Computed values

Formula  Space group  Method  Result
yttrium aluminum oxide (Y₃AlO₆)  Cmc2₁, no. 36  r²SCAN  static permittivity 13.3
magnesium aluminum oxide (MgAl₂O₄)  R3m, no. 160  an optimally tuned hybrid  calculated band gap 8.30 eV